First-principles data

PBE0-D3(BJ)//ωB97X-D3(BJ) run on pyridine-loss channel leading to SnF4⁻ in gas-phase DEA to SnF4·py, py: pyridine (remark: not checked against measurements) finished: thermodynamic threshold (T = 0 K) = -1.21 eV
PBE0-D3(BJ)//ωB97X-D3(BJ) run on gas-phase dissociative ionization e⁻ + Zr(MeCp)Me(OMe) → Zr(MeCp)(OMe) + CH3⁺ + 2 e⁻ (remark: not checked against measurements) finished: thermodynamic threshold (T = 0 K) = 12.90 eV
r2SCAN-D4//ωB97X-D3(BJ) run on gas-phase ion-pair dissociation e⁻ + C4H2 → CHCCC⁺ + H⁻ + e⁻, parent molecule: butadiyne (remark: not checked against measurements) finished: thermodynamic threshold (T = 0 K) = 14.61 eV
B2GP-PLYP-D3(BJ)//ωB97X-D3(BJ) run on dissociative electron attachment to gas-phase As(SiH3)3 forming SiH3⁻ and As(SiH3)2 (remark: not checked against measurements) finished: thermodynamic threshold (T = 0 K) = 1.64 eV
ωB97M-V//ωB97X-D3(BJ) run on gas-phase dissociative ionization e⁻ + Ge(O)Me2 → GeMe2⁺ + O + 2 e⁻ (remark: not checked against measurements) finished: thermodynamic threshold (T = 0 K) = 12.50 eV
ωB97M-V//ωB97X-D3(BJ) run on dissociative electron attachment to gas-phase SiCl2(OH)2 forming OH⁻ and SiCl2(OH) (remark: not checked against measurements) finished: thermodynamic threshold (T = 0 K) = 3.98 eV
PBE0-D3(BJ)//ωB97X-D3(BJ) run on gas-phase ion-pair formation e⁻ + AlCpMe2 → AlMe2⁺ + Cp⁻ + e⁻ (remark: not checked against measurements) finished: thermodynamic threshold (T = 0 K) = 7.78 eV
B2GP-PLYP-D3(BJ)//ωB97X-D3(BJ) run on gas-phase dissociative ionization e⁻ + AlH2(NEtMe) → AlH(NEtMe)⁺ + H + 2 e⁻ (remark: not checked against measurements) finished: thermodynamic threshold (T = 0 K) = 9.80 eV